Computed values

Calculations on a surface Al atom (bonded to 3 O, and to Cl of the adsorbate; 0.7 Å above the adsorbate-free surface's top heavy atom) beside intact adsorbed WOCl4 on clean (0001) face of Al₂O₃ in the alpha phase (adsorbed at an areal density of 0.73/nm²) with PBEsol ΔSCF on r2SCAN+rVV10 geometries (remark: its lab check passed, but had no case like this; partly dissociated, with a bond stretched by over 18%; its calibration, in a metal, may not carry over; at best metastable, as a reacted form is lower; a bond of the surface opens) yield a core-level Al 2p3/2 binding energy (from the vacuum level of the adsorbate-free surface, calibrated to one measured line) of 79.14 eV.